First-principles data

When a surface Si atom (bonded to 3 Si, and to Ti of the adsorbate; 0.1 Å below the adsorbate-free surface's top heavy atom; one of 2 alike) beside intact adsorbed Ti(NMe2)4 on Si(100)-p(2×2) (clean, buckled dimers) (adsorbate coverage of 0.85 per nm²) is calculated with r²SCAN on r²SCAN+rVV10 geometries (remark: partly dissociated, with a bond stretched by over 18%), the Bader charge of Si (ground state) is -0.04 e and the Bader charge of Si (with the core hole, counting its charge) is -1.30 e.
We ran r²SCAN on Si on Mo's site at the coherent twin boundary on (112) in Mo [Im-3m, No. 229] and found that its Bader charge of Si (on the site nearest the fault plane) is -0.57 e, its distance from Si to its nearest atom (on the site nearest the fault plane) is 2.728 Å, its Bader charge of Si (far from the fault) is -0.56 e, its distance from Si to its nearest atom (far from the fault) is 2.727 Å and its relaxation volume (far from the fault) is -3.3 Å³.
We ran r²SCAN on r²SCAN+rVV10 geometries on a surface Si atom (bonded to 4 O, and to O of the adsorbate; 1.0 Å below the adsorbate-free surface's top heavy atom) beside intact adsorbed AlMe2(OiPr) on dried amorphous SiO2, with strained, exposed Si and 1.4 free OH per nm² (coverage 0.69 per nm²) (remark: one small patch, and a learned potential made the glass; the surface is metastable, as it has a lower form; at best metastable, as a reacted form is lower) and found that its Bader charge of Si (ground state) is 3.23 e and its Bader charge of Si (with the core hole, counting its charge) is 3.37 e.
We ran r²SCAN on vacancy-mediated migration of silicon in Al3 Sc1 [Pm-3m, No. 221] (Al-site substitutional–vacancy pair, vacancy also on the Al site) and found that its Bader charge of Si (at the transition state) is -1.64 e, its magnetic moment of Si (at the transition state) is 0.0 μB, its relaxation volume (at the transition state) is -1.2 Å³, its shortest Si-Sc distance (at the transition state) is 2.77 Å and its shortest Si-Al distance (at the transition state) is 2.79 Å.
We ran r²SCAN on r²SCAN+rVV10 geometries on a surface Si atom (bonded to 3 Co and 2 Si, and to C of the adsorbate; 1.4 Å below the adsorbate-free surface's top heavy atom) beside reacted CF (split into C (on Si) and F (on Si)) on adsorbate-free CoSi2(111) cut to expose an intact Si-Co-Si sandwich layer (adsorbate coverage of 0.91 per nm²) (remark: other products may be lower) and found that its Bader charge of Si (ground state) is 0.97 e and its Bader charge of Si (with the core hole, counting its charge) is -0.10 e.
When a Si atom (in C5H13O2Si; bonded to 2 O and C, and to 2 O of the surface) of the adsorbed product of the step O-H* + Si(nPr)(OMe)3 → O-Si(nPr)(OMe)2* + MeOH on hydroxylated (-111) face of monoclinic-phase HfO2 bearing 2.3 terminal and 2.3 bridging OH groups per square nanometer (adsorbate coverage of 0.76 per nm²) is calculated with r²SCAN on r²SCAN+rVV10 geometries (remark: the product may have lower forms), the Bader charge of Si (ground state) is 3.10 e, the Bader charge of Si (with the core hole, counting its charge) is 2.86 e and the adsorbate's gain of Bader electrons with the core hole (which overstates the charge transfer) is 0.42.
When V_C in 4H-SiC [P63mc, No. 186] (4H phase, q = +2, C lattice site with 4 C–Si distances of 1.89 Å) is calculated with r²SCAN (remark: the vacancy's electrons may be shared out unevenly), the Bader charge of Si (mean over 3 atoms 2.0 Å from the defect's centre) is 2.22 e, the Bader charge of Si (one atom 2.1 Å from the defect's centre) is 2.36 e and the Bader charge of C (mean over 12 atoms 3.1 Å from the defect's centre) is -2.70 e.
We ran r²SCAN on r²SCAN+rVV10 geometries on a surface Si atom (bonded to 4 Ni, and to Ga of the adsorbate; 0.1 Å above the adsorbate-free surface's top heavy atom) beside reacted GaMe3 (split into CH3Ga (on Ni and Si) and 2 × CH3 (on Si)) on NiSi(010) (clean surface, Pnma indexing, b = shortest axis) (adsorbate coverage of 0.89 per nm²) (remark: the thin slab distorts; the surface is metastable, as it has a lower form; other products may be lower) and found that its Bader charge of Si (ground state) is 0.27 e and its Bader charge of Si (with the core hole, counting its charge) is -0.45 e.
When V_O–F_O in Hf1 O4 Si1 [I41/amd, No. 141] (charge +1, atom: Si with 2 O at 1.65 Å and 1 F at 1.79 Å, 1.3 Å from the defect) is calculated with r²SCAN, the Bader charge of Si (ground state) is 1.84 e and the change in the Bader charge of Si (from the perfect crystal) is -1.35 e.
When a Si atom (in SiH; bonded to H, and to 4 W of the surface) of reacted SiH2I2 (split into SiH2 (on W) and 2 × I (on W)) on clean W(110) (adsorbate coverage of 0.88 per nm²) is calculated with r²SCAN on r²SCAN+rVV10 geometries (remark: other products may be lower), the Bader charge of Si (ground state) is 0.76 e, the Bader charge of Si (with the core hole, counting its charge) is -0.11 e and the adsorbate's gain of Bader electrons with the core hole (which overstates the charge transfer) is 1.54.
We ran r²SCAN on P on Si's site next to a vacancy of N in beta-Si3N4 [P63/m] (charge 0, on the N site with 3 Si at 1.73 to 1.74 Å) (remark: the vacancy's electrons may be shared out unevenly) and found that its Bader charge of Si (one atom 3.2 Å from the defect's centre) is 3.08 e, its Bader charge of N (one atom 3.2 Å from the defect's centre) is -2.30 e, its Bader charge of Si (one atom 3.5 Å from the defect's centre) is 3.09 e, its Bader charge of Si (one atom 3.7 Å from the defect's centre) is 3.09 e, its Bader charge of N (one atom 3.7 Å from the defect's centre) is -2.31 e and its Bader charge of N (one atom 3.8 Å from the defect's centre) is -2.32 e.
We ran r²SCAN on r²SCAN+rVV10 geometries on a Si atom (bonded to 2 N and 2 C) of intact adsorbed SiMe2(NMe2)2 on bare Cu(111) (coverage 1.14 per nm²) and found that its Bader charge of Si (ground state) is 2.91 e.